## free-standing ZrO<sub>2</sub> slab (parent phase: polar orthorhombic Pca21, orientation: (100), cation layers: 6), polar axis c, 1×2 cell, bare, doped with 2 Sm for Zr and 1 O vacancy per 51 Å² cell, dopants in the second cation layer
r²SCAN+rVV10 results
remark: not checked against measurements
solution energy (taking up bixbyite Sm2O3 and giving off monoclinic ZrO2): 0.580 eV per Sm
change on doping in the vacuum-level step (face near the dopants minus far face): -0.43 eV